Calculated properties

Crystal  Space group  System  Theory  Remark  Result
otherwise Cl-passivated Ge(001)-(2×1) surface  -  band of the Ge-H stretch of GeH bonded to three Ge (one mode per cell) at the reacting site after the step SiH4(g) → SiH3* + H* (at the two atoms of one dimer (bare Ge and bare Ge)), slab model with a cell area of 2.6 nm²  GGA-PBEsol  the product may have lower forms  harmonic vibrational wavenumber ν̃ 2036 cm-1
α-cristobalite SiO2(101) with 4.9 single silanols per nm²  -  band of the O-H stretch of weakly hydrogen-bonded OH bonded to Si (the higher in wavenumber of 2 such; 2 modes per cell) at the reacting site before the step O-H* + Hf(NEt2)4 → O-Hf(NEt2)3* + HNEt2, 1.6 nm² cell  rev-vdW-DF2  not checked against measurements  infrared band strength per cell for out-of-plane polarisation 6.0 km/mol
breaking of the Ge-Si bond in a cluster model of SiGe, GeH2F-SiH3, on reaction with OH⁻ in the aqueous phase  -  1 M etchant, 3 more waters treated explicitly, associative channel  DLPNO-CCSD(T)/CBS//B3LYP-D4 plus ωB97M-V/SMD solvation  this method missed its lab check; ωB97M-V's barriers for Ge and SiGe are far above those from measured etch rates  ΔG‡ at 25 °C (maximum rise in G from the reactants or any prior minimum) 101.9 kJ mol⁻¹; log10 k (Eyring, per bond, k in s⁻¹, 25 °C, 1 M etchant) -5.1
hydroxylated (-111) face of monoclinic-phase ZrO2 bearing 4.5 bridging OH groups per square nanometer  -  surface O atom (bonded to H and Zr, and to Si of the adsorbate; 0.4 Å above the adsorbate-free surface's top heavy atom) beside intact adsorbed SiHCl3, adsorption density 0.75 nm⁻²  r²SCAN+rVV10  at best metastable, as a reacted form is lower; a bond of the surface opens  interatomic distance between bonded O and H atoms 0.96 Å; interatomic distance between bonded O and Zr atoms 2.20 Å; bond length between surface O and adsorbate Si 1.77 Å
pristine Co(0001)  -  Cl atom (bonded to 3 Co of the surface; one of 2 alike) of the adsorbed product of the step TiCl3* → TiCl2* + Cl* (earlier: TiCl4 dissociates at its bond to Cl), adsorption density 1.19 nm⁻²  r²SCAN ΔSCF on r²SCAN+rVV10 geometries  its lab check passed, but had no case like this; the product may have lower forms  Cl 2p3/2 binding energy (referenced to the Fermi level, calibrated to one measured line) 198.63 eV
amorphous In-Zn oxide (In:Zn = 1:1)  -  In atom (bonded to 5 O; 2.62 Å from the defect) at an O vacancy (charge 0; the missing O was bonded to 2 In and 2 Zn; nearest metals In at 1.4 Å, Zn at 1.7 Å, In at 2.6 Å, Zn at 2.7 Å and Zn at 3.0 Å)  r2SCAN meta-GGA  not checked against measurements; a learned potential made the glass; it may ionize in a larger cell; with the core hole its sign may differ  initial-state In 1s binding energy relative to the average for indium in the defect-free film 0.43 eV; initial-state chemical shift of the In 1s XPS binding energy from the same atom's defect-free value 0.43 eV
Li+Ta co-substituted GaN in the zinc blende structure (cation site fractions: Li 16.7%, Ta 16.7%)  -  zero pressure, one Ga32Li8Ta8N48 SQS  DFT-LDA  not checked against measurements  energy above the wurtzite phase -22.7 meV per formula unit
Ba-deficient perovskite BaZrO3 with 1 Ba-site vacancy and 2 Ba-site Bi per 8 f.u.  -  most stable configuration found, fully relaxed (zero stress), space group P4mm, a ≤ b ≤ c in pseudocubic setting, single domain, clamped, 0 K  GGA-PBEsol  the same calculation in r2SCAN+rVV10 missed its lab check; the cell is polar, so this may be a frozen ferroelectric's response  directionally averaged static relative permittivity ε_r 30.6; static κ along the a axis 31.8; b-axis static k value 31.8; total (ionic + electronic) dielectric constant in the c direction 28.2
CuBiP2S6 (monolayer, CuInP2S6-type)  -  antipolar, every other row of unit cells flipped, at the polar lattice constant  r2SCAN meta-GGA  not checked against measurements  total-energy difference E_tot − E_tot(polar) -4.2 meV per 10-atom cell
gaseous TeHMe  -  name: hydrido(methyl)tellurium  binary-encounter-Bethe (BEB) theory on Hartree-Fock orbitals with an ωB97M-V threshold  this method missed its lab check  maximum total electron ionization cross section σ_max 8.84 Å²
m-hafnium oxide  -  Te_O, charge -1, spin 1/2, on the O site with 3 Hf at a mean 2.08 Å, about C1 symmetry, nucleus: Hf with 6 O at 2.10 to 2.24 Å and 1 Te at 2.58 Å, with the most spin  PBEsol on HSE06 geometries  -  local spin population from Voronoi analysis 0.283 electrons
Mn occupying Si sites at the (131) twin plane in C54 TiSi2  -  areal solute density 1.37 atoms/nm², lattice parameters ordered a < b < c  LDA + Landauer transport  the same calculation in r2SCAN missed its lab check on pure metals' clean boundaries; what a magnetic solute adds depends strongly on the functional; may not be converged  solute-induced increase in specific grain boundary resistance -0.030 fΩ m²; RA product 1.91 fΩ m²; average reflection probability R 54.2 %; Landauer conductance per unit cross-sectional area 0.2845 ×10¹⁵ S/m²
gas-phase dissociation WF6(thf)⁺ (in loosely held pieces) → WF5(thf)⁺ + F  -  thf: tetrahydrofuran  ωB97M-V//ωB97X-D3(BJ)  not checked against measurements  E_diss at 0 K 2.19 eV
one N atom on a suspended h-BN monolayer with a V_B whose 3 rim atoms are O-substituted  -  -  rev-vdW-DF2 on r²SCAN+rVV10 geometries  barely checked against measurements; a lower state that displaces an atom of the sheet isn't counted  atomic binding energy at the strongest binding site (free-atom reference, exothermic positive) 0.81 eV
gas-phase reaction Sc(OMe)3 + H2O → Sc(OH)(OMe)2 + MeOH  -  -  PBE0-D3(BJ)  not checked against measurements; the saddle lies below the separated products; the reactants first form a complex; the barrier from the reactants' complex may be much higher  entropic term ΔS‡ of the one-step barrier at 298 K and 1 bar, measured from separated reactants -148 J/(mol K)
ditungsten nitride (W2N)  I4_1/amd  free-standing (100) nanofilm (thickness 0.64 nm), at 300 K, for charge transport in the [010] direction in a slab of 3 atomic planes  r2SCAN meta-GGA  not checked against measurements  ballistic conductance per unit width 5.65 G₀/nm; ballistic conductance per unit cross-sectional area 0.679 ×10¹⁵ S/m²; Sharvin conductance per unit area relative to the bulk value 0.772; σ/σ_bulk in the constant relaxation time approximation with τ = τ_bulk 0.692
Cu3Al  Pmmn  interstitial O next to a vacancy of Cu, vacancy on the 2b Cu site, with the a axis shorter than b  LAK + defect scattering theory  not checked against measurements  Tr(Δρ_0)/(3c) (c → 0) 12.8 μΩ cm per at.%
amorphous Ga-Zn oxide (Ga:Zn = 1:2)  -  Ga atom (bonded to 4 O; 3.43 Å from the defect) at interstitial H (charge -1; as H on metal; nearest metals Zn at 1.6 Å, Ga at 2.9 Å, Zn at 3.0 Å, Zn at 3.2 Å and Ga at 3.4 Å)  r2SCAN meta-GGA  such values missed their lab check; a learned potential made the glass; usually not the lowest form at this charge  nuclear quadrupole coupling constant C_Q of ⁷¹Ga 13.0 MHz; electric field gradient asymmetry parameter 0.43
surface reaction SiH3Cl* → SiH2Cl* + H* over IrSi(011), Si-terminated, axes b < a < c, with a preadsorbed Cl density of 8.9 per nm²  -  periodic surface cell of 1.57 square nanometres  r²SCAN+rVV10//rev-vdW-DF2  not checked against measurements; the layer rearranges into a higher form than its reference, and a lower one may exist  reaction energy at infinite separation of the adsorbed species -1.36 eV
O diffusion along the coincidence interface of Ir(111) with O-terminated α-quartz SiO2(0001)  -  13:4 lattice match, 13.9° rotation, strains of -0.4% and -0.4% in SiO2  GGA-PBEsol  the same calculation in r2SCAN missed its lab check; an idealized interface; metastable, as the host can rebuild around the defect  ΔE_seg (reference: most stable solute site in bulk Ir, negative = segregation favored) -3.05 eV
the reaction N2H4* → 2 NH2* on Ir(111) precovered with 3.1 acac per nm²  -  1.61 nm² cell, acac: acetylacetonate  RPBE//rev-vdW-DF2  the layer has a lower arrangement that the search missed; the search may have missed a lower arrangement of the layer; the clean surface's cell may differ in width  TS energy shift, covered minus clean surface, gas-referenced 1.38 eV
third transition state in the aqueous cleavage of the Si-O bond of Si(OH)F2-OSi(OH)3 (a cluster model of SiO2) by HO2⁻ (keeping its O-O bond)  -  3 further explicit waters, etchant at 1 mol/L, associative path; at this point: 3 H transfers  B3LYP-D4/C-PCM  -  internuclear distance of the scissile Si–O bond to the leaving group 1.795 Å; absolute value of the imaginary frequency 598 cm-1
O vacancy near where SiO2 meets the (11-20) face of 4H-SiC  -  5.0 Å into the amorphous SiO2 from interface 1, total charge 0, reaction: Si-Si + H2 → Si-H + H-Si  HSE06 hybrid DFT  one path at one site in one model; not checked against measurements  energy change from the isolated neutral site and gaseous H2 to the initial state 0.18 eV; energy of the transition state with respect to the neutral site plus free H2 2.10 eV; final-state energy on the reaction path, measured from the unreacted neutral site and isolated H2 -0.95 eV
aqueous conversion of [Ge(C2H5NO2)(OH)(H2O)]⁺ (trigonal pyramidal, singlet, ligand bound by 1 carboxyl O, protonated at amine N) to [Ge(C2H4NO2)(H2O)2]⁺ (seesaw, singlet, ligand bound by 1 amine N and 1 carboxyl O)  -  balanced by liquid water; ligand, in any protonation state: glycinate  ωB97M-V/SMD//B3LYP-D4 with 12 explicit outer waters and a learned potential's vibrations  not checked against measurements; unsure by about 10 kJ/mol  standard-state Gibbs free energy change (25 °C) 17.0 kJ mol⁻¹
TaTiN2  I4_1/amd  fluorine trapped by the tantalum vacancy, F, neighbour shell 6 N/2 Ta/1 Ti, one Ti sitting on an Ta site instead of its own  r²SCAN+rVV10 on rescaled r²SCAN geometries  not checked against measurements; the real crystal is probably full of vacancies, unlike this ideal one; the lone vacancy reconstructs, with one Ti atom moved from its own site to a site of Ta  interstitial F–vacancy binding energy without zero-point correction (positive = attractive) 1.67 eV; trapping energy of interstitial fluorine at the vacancy (positive if trapping is favourable, including r2SCAN zero-point energy) 1.67 eV
bare InP(111)A(2×2) slab  -  reaction AsH3(g) → AsH2* + H* (dissociative adsorption; AsH2 goes to the In atom and H to the P atom) at two bonded surface atoms (bare In and bare P), 1.80 nm² simulation cell  transition-state theory on HSE06-D3(BJ)//r²SCAN+rVV10  r2SCAN+rVV10 missed its lab check on barriers  log10(rate/s⁻¹) per free site from the gas at 1 Torr, 400 °C -0.3; log10(rate/s⁻¹) per free site from the gas at 1 Torr, 550 °C 0.3; log10(rate/s⁻¹) per free site from the gas at 1 Torr, 700 °C 0.7; log10(k/s⁻¹) from the adsorbed state at 400 °C 6.1; log10(k/s⁻¹) from the adsorbed state at 550 °C 7.2; log10(k/s⁻¹) from the adsorbed state at 700 °C 8.0
amorphous Ga-Zn mixed oxide with a molar Ga-to-Zn ratio of 5:1  -  O atom (neighbours Ga at 1.82 Å (which has 4 O), Ga at 1.85 Å (4 O), Zn at 2.05 Å (5 O)), defect-free, melt-quenched sample 2, broadened by 1 eV, energy scale aligned to the experimental peak of ZnO  LAK with a full core hole on r²SCAN geometries  such values missed their lab check; a learned potential made the glass  oxygen K-edge photoabsorption onset (defined by σ reaching 0.25 Mb) 532.61 eV; absorption-weighted mean photon energy ⟨E⟩ at the O K edge from 528 to 548 eV 538.45 eV; location of the 1st of 2 maxima in the O K-edge absorption cross-section 536.6 eV; O K-edge XAS peak position (peak 2 of 2) 543.9 eV
bare TiN(111), ending in Ti  -  recoil ejection of N from the surface, T = 0 K, cell area A = 0.93 nm², outward recoil ⊥ surface, N bound to 6 substrate Ti atoms, height −1.14 Å relative to the topmost atom  r2SCAN meta-GGA  not checked against measurements; r2SCAN probably overstates the slab's magnetism  unrelaxed removal energy of neutral N (all atoms fixed) 8.67 eV
α-AlF3(01-12) at the hexacoordinated surface site  -  reaction Al(THF)2* + 3 F* → Al vacancy + AlF3(THF)2(g) at a top Al atom (originally bonded to 6 F), in-plane supercell area: 1.92 nm2  RPBE//r²SCAN+rVV10  not checked against measurements; a state may be metastable  etch product desorption energy 2.32 eV
a-InGaZnO (In:Ga:Zn = 4:1:1)  -  O atom (neighbours Ga at 1.81 Å (which has 4 O), Zn at 1.96 Å (4 O), In at 2.11 Å (6 O)), lower-energy rearrangement of defect-free quenched sample 7, with a broadening of 1 eV, photon energies calibrated to the peak measured for ZnO  LAK with a full core hole on r²SCAN geometries  such values missed their lab check; a learned potential made the glass  oxygen K-edge photoabsorption onset (defined by σ reaching 0.25 Mb) 532.15 eV; absorption-weighted mean photon energy ⟨E⟩ at the O K edge from 528 to 548 eV 538.24 eV; location of the 1st of 2 maxima in the O K-edge absorption cross-section 534.4 eV; O K-edge XAS peak position (peak 2 of 2) 536.6 eV
4H-silicon carbide  -  Au_Si, 4H polytype, charge -2, spin 1/2, on the hexagonal site of Si, about Cs symmetry, nucleus: Si with 4 C at 1.82 to 1.90 Å, 3.1 Å from the atom with the most spin, mean of 4 alike  PBEsol on HSE06 geometries  the isotropic part lacks core polarization  ²⁹Si isotropic hyperfine coupling constant 8.48 MHz; ²⁹Si anisotropic hyperfine parameter b (with A∥ = a + 2b) -0.25 MHz
amorphous In-Zn mixed oxide with a molar In-to-Zn ratio of 5:1  -  In atom (bonded to 5 O; 3.36 Å from the defect) at interstitial H (charge -1; as a hydroxyl; nearest metals In at 2.6 Å, In at 3.0 Å, In at 3.0 Å, In at 3.3 Å and In at 3.3 Å)  r2SCAN meta-GGA  not checked against measurements; a learned potential made the glass; the structure isn't a minimum in HSE06; it may ionize in a larger cell; metals trap two of the electrons, and in HSE06 such forms are almost never as stable as charge +1; includes a lasting rearrangement of the glass; without the cell's charged background, about 0.2 eV higher per unit of positive charge; with the core hole its sign may differ  initial-state In 1s binding energy relative to the average for indium in the defect-free film 0.24 eV; initial-state chemical shift of the In 1s XPS binding energy from the same atom's defect-free value 0.05 eV